First-principles data

r2SCAN on HSE06 geometries gives a technetium atom occupying an aluminum lattice site in α-Al2O3 in R-3c (q = 0, S = 1, approximate C1 symmetry) a net spin on all the Al atoms of 0.03 electrons, a net spin on all the O atoms of 0.36 electrons and a net spin on all the Tc atoms of 1.61 electrons.